DFT results

| Compound | System | Functional | Remark | Result |
|---|---|---|---|---|
| stepped silicon (001)-(2×1) surface, rebonded SB edge structure, all other surface sites capped by H | reaction C2H2(g) → C2H2* (addition to dangling bonds; one C atom bonds to each site) at two neighbouring rebonded atoms at a step's foot (bare Si and bare Si), surface supercell of 4.73 nm² | HSE06-D3(BJ)//r2SCAN+rVV10 | not checked against measurements; one of the step's bonds has already formed | adsorption energy before reaction, E(adsorbed) − E(separated) -1.01 eV |
| OH-covered amorphous SiO$_{2}$ (4.1 nm⁻²) | etch step (*O)3Si(OH) + HF(g) → (*O)3SiF + H2O(g) (HF replacing OH, with a neighbouring group of the surface as the proton's relay), initial d(Si–O) = 1.59, 1.61, 1.64, 1.65 Å at one Si site, 1.45 nm² supercell | ωB97M-V//r2SCAN+rVV10 | not checked against measurements; one patch of a glass that a learned potential made; one site of one small amorphous model; the surface is metastable, as it has a lower form | E$_{ads}$ of the reactant prior to reaction (more negative = stronger binding) -0.70 eV; overall reaction energy, separated reactants to separated products -0.33 eV; reaction energy from the separated reactants to the adsorbed products, before desorption -0.38 eV; energy change on desorption of the gaseous product 0.05 eV |
| clean m-HfO$_{2}$(001) | etch step *Hf + *OH + HBr(g) → *Hf-Br + H2O(g) (HBr turning OH into H2O; once the site has reacted with 1 HBr), cell area 1.06 nm² | HSE06-D3(BJ)//r2SCAN+rVV10 | not checked against measurements; the reference surface relaxed to a lower form; the surface is metastable, as it has a lower form | E$_{ads}$ of the reactant prior to reaction (more negative = stronger binding) -0.69 eV; overall reaction energy, separated reactants to separated products -0.34 eV; reaction energy from the separated reactants to the adsorbed products, before desorption -0.72 eV; energy change on desorption of the gaseous product 0.38 eV |
| H-covered Si(001)-2×1 | reaction Si3H8(g) + H* → SiH3* + Si2H6(g) (exchange with a surface group; the molecule's Si atom gives one of its own H atoms to the leaving group, and takes the surface's) at a surface Ge atom next to Si, 2.36 nm² cell | rev-vdW-DF2//r2SCAN+rVV10 | not checked against measurements | adsorption energy before reaction, E(adsorbed) − E(separated) -0.44 eV; reaction energy ΔE, separated reactants → separated products -0.38 eV; reaction energy from separated reactants to adsorbed products, before desorption -0.70 eV; ΔE$_{des}$ of the gaseous product 0.32 eV |
| (0001) face of beta-Si$_{3}$N$_{4}$ carrying 6.0 OH and 6.0 NH groups per square nanometer | etch step (*N)2(*NH)SiF + HF(g) → (*N)(*NH)SiF2 + *NH (HF breaking the Si-N back bond (to *N)), in-plane cell area of 1.50 nm² | HSE06-D3(BJ)//r2SCAN+rVV10 with a ωB97M-V cluster correction | not checked against measurements; the surface is metastable, as it has a lower form | E$_{ads}$ = E(surface + reactant) − E(surface) − E(reactant) -0.47 eV; ΔE (separated reactants → product) 0.21 eV |
| hydrogen-terminated Ge(110) surface | reaction SiH3(g) + H* → SiH4(g) (abstraction by a radical) at a surface Ge atom, surface supercell of 1.36 nm² | rev-vdW-DF2//r2SCAN+rVV10 | not checked against measurements; the surface has already gained unpaired spins | adsorption energy before reaction, E(adsorbed) − E(separated) -0.25 eV |
| clean Si(001)-2×1, with one C atom just under the site | reaction SiH3CH3(g) → SiH2CH3* + H* (dissociative adsorption) at the two atoms of one dimer (bare Si and bare Si), 2.36 nm² cell | RPBE//r2SCAN+rVV10 | not checked against measurements | adsorption energy before reaction, E(adsorbed) − E(separated) -0.05 eV; reaction energy ΔE, separated reactants → product -1.81 eV |
| a-InGaZnO$_{4}$ surface, OH coverage 6.9 nm⁻² | reaction O-H* + ZnEt2 → O-ZnEt* + C2H6 (first ligand exchange), surface supercell of 1.16 nm² | ωB97M-V//r2SCAN+rVV10 | not checked against measurements; one patch of a glass that a learned potential made | adsorption energy before reaction, E(adsorbed) − E(separated) -1.27 eV; reaction energy ΔE, separated reactants → separated products -1.44 eV; reaction energy at the most stable site found, from separated reactants to separated products -1.68 eV; reaction energy from separated reactants to adsorbed products, before desorption -1.81 eV; ΔE$_{des}$ of the gaseous product 0.38 eV |